DFT results

crystal; case; theory; remark; result
B1 MgO; B–B defect pair (B_Mg–B_Mg), charge -1, spin 1/2, about C2v symmetry, nucleus: Mg with 6 O at 1.91 to 2.14 Å, 4.4 Å from the atom with the most spin, mean of 2 alike; DD-PBE0 on HSE06 geometries; the isotropic part lacks core polarization; "isotropic ²⁵Mg hyperfine coupling a -4.92 MHz; axial ²⁵Mg hyperfine coupling b (A∥ = a + 2b) -0.38 MHz"
SiH3CH3 on Mo3Si(110) with Si termination and an C precoverage of 11.1 per nm²; supercell area of 1.35 nm²; optB88-vdW//rev-vdW-DF2; "the layer has a lower arrangement that the search missed; may include a further rebuilding of the surface; a rough estimate, and no saddle"; energy to press the molecule through the layer, relative to the gas 0.13 eV